Calculated properties

Compound; Space group; Case; Method; Remark; Result
V_O + N near the interface of a-HfO2 on a-InGa3Zn2O8; -; 0.2 Å into the amorphous HfO2 from interface 1; r2SCAN; "one site in one model; includes a wider rearrangement of the stack; a lower structure may be missing; not checked against measurements"; "binding energy of N relative to a free N atom (positive if bound), charge state +2 before and after binding 2.95 eV; binding energy Eb referenced to an isolated N atom, positive for a bound state, for the Fermi level at the conduction band minimum of amorphous InGa3Zn2O8 3.27 eV"
gas-phase DEA reaction CClBr + e⁻ → CCl + Br⁻; -; -; B2GP-PLYP-D3(BJ)//ωB97X-D3(BJ); not checked against measurements; 0 K thermochemical threshold energy -0.70 eV
H/Ge(001)-(2×1), H-covered everywhere but the reaction site; -; reaction SiH4(g) → SiH3* + H* (dissociative adsorption) at the two atoms of one dimer (bare Ge and bare Ge), 2.56 nm² cell; r2SCAN+rVV10; -; "d(Si–Ge) at the TS (bond formed) 2.79 Å; d(H–Ge) at the TS (bond formed) 1.69 Å; R(Si-H) in the transition-state geometry, bond broken 1.73 Å; lower bound on the imaginary frequency of the transition state 244 cm-1"
dissociation of adsorbed CH3CH into adsorbed CH2CH and H on Rh(111); -; -; harmonic transition-state theory on RPBE//rev-vdW-DF2; -; "log10 of the rate constant of the forward reaction in s⁻¹ at 200 °C 6.4; log10 of the rate constant of the forward reaction in s⁻¹ at 300 °C 7.6; log10 of the rate constant of the forward reaction in s⁻¹ at 400 °C 8.4; log10(k_rev/s⁻¹) at 300 °C, per site at unit coverages 8.2"
Si2N2O; -; oxygen recoil atom, sinoite structure, axes c < b < a, bonded to 2 Si, 200-atom cell at 0 K, kicked along [0.31 -1 -0.4], 80° from pointing at a bonded neighbour, on a line that passes 0.8 Å from the N atom 4.1 Å ahead, one trajectory after a recoil of 13.1 eV; r2SCAN molecular dynamics; -; "PKA displacement at t = 2.68 fs 0.33 Å; PKA displacement at t = 4.48 fs 0.55 Å; PKA displacement at t = 6.31 fs 0.76 Å; PKA displacement at t = 8.21 fs 0.96 Å; PKA displacement at t = 12.38 fs 1.34 Å; PKA displacement at t = 18.82 fs 1.79 Å"
Ni(CH2CHCH)(ads) on NiSi2(111) with Si termination; -; -; rev-vdW-DF2; this method missed its lab check; formation energy w.r.t. Ni(s) + CH4(g) + H2(g) 2.81 eV
adsorbed AlCl3 on β-Si3N4(0001) with surface densities of 6.0 nm⁻² NH2 and 6.0 nm⁻² NH; -; coverage 0.67 per nm², intact; ωB97M-V//r2SCAN+rVV10; not checked against measurements; E(adsorbate/surface) − E(surface) − ½E(Al2Cl6) -1.69 eV
reaction Ta(N(CH3)2)(NH3)* → Ta(HN(CH3)2)(NH2)* on N-terminated ε-TaN(10-11); -; -; r2SCAN+rVV10//rev-vdW-DF2; this method puts whole depositions too far uphill; ΔEr (each adsorbed species calculated separately) -0.25 eV
Ir(111)-(2×2)-O (θ = 1/4, fcc sites); -; "O atom (bonded to C; O-C 1.20 Å) of intact adsorbed CoCp(CO)2, coverage 0.98 per nm²"; r2SCAN+rVV10; "partly dissociated, with a bond stretched by over 18%; at best metastable, as a reacted form is lower; a bond of the surface opens"; height along the surface normal, measured from the adsorbate-free slab's topmost heavy atom 2.0 Å
atomic Si adsorbed on Si-terminated CoSi2(111) precovered with 16.1 Si per nm²; -; 1.49 nm² cell; rev-vdW-DF2; -; shortest Si_ads–Si_surf distance 2.51 Å
AlN(10-10), with one NH2 on each top Al and one H on each top N, after adsorbing 4.3 HCl per nm²; -; removal of one surface atom as AlCl3(g), 0.93 nm² cell; RPBE//r2SCAN+rVV10; "not checked against measurements; an upper bound"; removal energy at the easiest site found, with any ligands taken from the surface 1.82 eV
MgAl2O4 spinel; Fd-3m; H on O's site, with the pure elements as reservoirs; HSE06; not checked against measurements; "ΔHf (EF = E_VBM + Eg/2) 4.81 eV; stable charge state q at midgap EF 1 e; formation energy (charge +1, Fermi level at VBM) 1.22 eV"
an O vacancy with added NH near the interface of amorphous HfO2 on amorphous In2O3; -; 1.3 Å into the amorphous In2O3 from interface 1; HSE06; "one site in one model; one charge is only metastable; the glass itself may hold the carrier; the passivant doesn't stay bonded at the defect; a nearby site is lower; a lower state of another sort isn't counted; includes a wider rearrangement of the stack; its depth differs with its charge; this method missed its lab check"; (+4/+3) charge transition level above the a-In2O3 VBM 2.61 eV
bare Cu(111) surface; -; "reaction Hf(NMe2)4 → C8H23HfN4* + H* (by C-H scission; Hf(NMe2)4 = tetrakis(dimethylamido)hafnium) at a full inhibitor layer of diethyl sulfide (bound by Et2S → C4H9S* + ½ H2; 2.7 per nm²), 1.48 nm² cell"; r2SCAN+rVV10; "not checked against measurements; a product has no bond to the surface, and might desorb; the inhibitors move aside, over an unknown barrier"; energy change of reaction from isolated reactants to adsorbed products 0.53 eV
a parallel bilayer of BN midway between Ab Bc and Ab Ca stacking; -; at -1% biaxial strain, sites lettered from the bottom, anions in capitals; HSE06-D3(BJ) on r2SCAN+rVV10 geometries; "not checked against measurements; sensitive to the layer spacing, which this method didn't relax"; energy relative to Ab Bc stacking 3.40 meV per unit cell
the gas-phase dissociative electron attachment e⁻ + TiI4 → TiI3 + I⁻; -; -; ωB97M-V//ωB97X-D3(BJ); "not checked against measurements; unsure, as CCSD(T) disagrees"; 0 K thermochemical threshold energy -0.89 eV
HF on a-Al2O3 with 7.2 F per nm²; -; coverage 0.90 per nm², intact; r2SCAN+rVV10; "one small patch, and a learned potential made the glass; the surface is metastable, as it has a lower form; at best metastable, as a reacted form is lower in r2SCAN+rVV10; a bond of the surface opens"; "surface distortion energy 0.94 eV; adsorbate strain energy (distortion/interaction analysis) 0.25 eV; adsorbate-surface interaction energy relative to the deformed fragments -2.19 eV; nonlocal dispersion contribution to the adsorption energy -0.07 eV; ZPE change on adsorption 0.07 eV; maximum adsorbate vibrational wavenumber (harmonic approximation) 2259 cm-1"
amorphous-phase InGaZnO4; -; O atom (bonded to 1 In and 2 Ga at 1.84 to 2.14 Å), defect-free, quenched sample 7; r2SCAN; "such values missed their lab check; a learned potential made the glass"; "electric quadrupole coupling constant C_Q of the O-17 nucleus 3.84 MHz; EFG asymmetry parameter η 0.71"
CH3C(CH2)OH adsorbed on the Co(0001) surface; -; -; rev-vdW-DF2; this method missed its lab check; "adsorption energy E_ads (negative = bound) -1.16 eV; formation energy E_f with respect to gaseous CH4, H2O and H2 2.18 eV"
Si(001)-(2×1) slab with the remaining surface sites passivated by hydrogen; -; "band of the Ge-Cl stretch of Cl bonded to Ge (one mode per cell) at the reacting site before the step Cl* + H* → HCl(g) (with one atom from each of two neighbouring top atoms that aren't dimerised (GeH-Cl and GeH-H); each site atom also has an outer H), 2.4 nm² cell"; r2SCAN+rVV10; "not checked against measurements; this method's intensities are noisy on Si and Ge, and weak ones by twofold or more"; absolute IR intensity A per cell (E-field perpendicular to the surface) 18 km/mol
α-AlF3; -; point defect Sn_Al; G0W0@r2SCAN + r2SCAN relaxation energies; "the host's gap may be too narrow; not converged with the cell's size; not checked against measurements"; "ε(+/0) − Ev 8.26 eV; ε(0/-) − Ev 8.41 eV"
hydroxylated m-HfO2(001), OH_br density = 7.6 nm⁻² (br = bridging); -; reaction O-H* + Hf(NMe2)4 → O-Hf(NMe2)3* + HNMe2 (first ligand exchange), 1.06 nm² cell; r2SCAN+rVV10; -; product-state bond length of the newly formed Hf–O bond 2.13 Å
rocksalt MgO; -; H_i-H_i associate, charge +1, spin 1/2, about D2h symmetry, nucleus: Mg with 2 H at 1.91 Å and 4 O at 1.95 to 2.07 Å, 2.51 Å from the atom with the most spin, mean of 2 alike; r2SCAN on HSE06 geometries; "this charge is never the stable one; the isotropic part lacks core polarization"; "isotropic part of the ²⁵Mg hyperfine tensor -17.4 MHz; anisotropic ²⁵Mg hyperfine coupling constant b (A∥ = a + 2b) -1.82 MHz"
gas-phase dissociative electron attachment e⁻ + IrCp(CO)(PH3) → Ir(CO)(PH3)⁻ + Cp; -; -; ωB97M-V//ωB97X-D3(BJ); not checked against measurements; 0 K thermochemical threshold energy 2.96 eV